Formula & Symmetry & Theory & Remark & Result \\
\hline
Ag11V12O36 & C2 & r2SCAN+U & the magnetic order is undecided & largest local moment 0.12 μB; μ_0M 0.01 T; spin polarization ratio at the Fermi energy (absolute value) 69 %; min(E_non-FM) − E_FM 3 meV per magnetic atom \\
ScTaS & P4/nmm & r2SCAN & - & cell volume per atom 18 Å³ per atom \\